Simulation summary

formula; space group; method; result; measured
I4 Nb1; Cmc2_1; DFT-HSE06; calculated bandgap energy 1.0 eV; -
F4 Lu2 Se1; P4/mbm; DFT-r2SCAN; atomic volume 18 Å³ per atom; -
N2 O1 S2 Zr3; R-3m; DFT-HSE06; calculated smallest direct gap 2.79 eV; -
SrPSe3; P21/c; DFT-PBE; calculated bandgap energy 2.1 eV; -
Bi1 Br1 Se1; Pnma; vdW-DF3-opt2; net spin moment 0.0 μ_B/atom; -
Al1 H6 K2 Li1; R-3m; DFT-r2SCAN; "energy cost of H2 loss 1.05 eV per molecule; first-step weight loss due to H2 release 3.13 %"; -
rhombohedral CoZrF6; R-3; DFT-r2SCAN; E_form -3.3 eV per atom; -
K2 O6 Os1 Ru1; Fm-3m; DFT-r2SCAN; atomic volume 12 Å³ per atom; -
Cs2 P4 S11; C2; DD-r2SCANH with spin-orbit coupling; difference between the lowest direct and fundamental band gaps (E_dir − Eg) in DD-r2SCANH 0.11 eV; -
perovskite CaMoO3; -; r2SCAN+U; E_form -2.6 eV per atom; formation enthalpy = -1238 kJ/mol
Ca2 Cl2 Ni1 O2; I4/mmm; r2SCAN+U+rVV10; atomic volume 16 Å³ per atom; -
Ga2 La2 O7 Sr1; I4mm; PBE0; net spin moment 0.0 μ_B/atom; -